Calculated properties

Calculations on anatase TiO2:Bi (2 Bi replacing Ti, 1 O vacancy, 8-formula-unit cell) (lowest-energy configuration found, relaxed to zero stress, space group P-1, parent anatase axes with a ≤ b) with PBEsol on r2SCAN+rVV10 geometries (remark: not checked against measurements; the anatase cell is probably only metastable) yield a mean Z*aa(Bi) of 3.65 e, a mean Born charge of bismuth in the b direction of 5.11 e, a mean Born effective charge Z*cc of Bi of 4.87 e, a mean Z*aa(Ti) of 5.67 e, a mean Born charge of titanium in the b direction of 5.83 e and a mean Born effective charge Z*cc of Ti of 5.41 e.